Computed values

[MACE-MPA-0 (machine-learned potential)] tetragonal FeRhSi₂ [P4/mmm, no. 123]: K_0 = 278 GPa
[PET-OMAD-S (machine-learned potential)] CsNaCdSnS4 [I-4]: lowest zone-center optical phonon frequency (negative if imaginary) = 49.61 cm-1